DFT results

| compound | symmetry | theory | result |
|---|---|---|---|
| RuNiCuGa | F-43m | HISS | average DOS within approximately ±0.2 eV of the Fermi level 0.536 states/eV per atom; average v_F 6.061 10⁵ m/s; isotropic shear modulus μ (Hill approximation) 83.14 GPa; VRH Young's modulus 220.4 GPa; C11 268.6 GPa; C12 180.8 GPa |
| In2GaP2Sb | P3m1 | PBEsol+D3(BJ) | cell volume per atom 26 A^3/atom |